When dissociative electron capture by gaseous GeCl(OH)$_{3}$ to form the GeCl(OH)$_{2}$⁻ anion and neutral OH is calculated with r2SCAN-D4//ωB97X-D3(BJ) (remark: not checked against measurements), the thermochemical threshold at 0 K is 1.21 eV.

We ran B2GP-PLYP-D3(BJ)//ωB97X-D3(BJ) on the gas-phase dissociative electron attachment e⁻ + HfH(NMe2)3 → Hf(NMe2)3⁻ + H (remark: not checked against measurements) and found that its thermochemical threshold at 0 K is 3.30 eV.

We ran ωB97M-V//ωB97X-D3(BJ) on the gas-phase dissociative ionization e⁻ + MoF2Cl2 → MoFCl2 + F⁺ + 2 e⁻ (remark: not checked against measurements) and found that its thermochemical threshold at 0 K is 21.98 eV.

When Cl⁻ formation from gaseous TaCl$_{5}$(OH$_{2}$) by electron-induced ion-pair dissociation, leaving TaCl$_{4}$(OH$_{2}$)⁺ is calculated with r2SCAN-D4//ωB97X-D3(BJ) (remark: not checked against measurements), the thermochemical threshold at 0 K is 6.92 eV.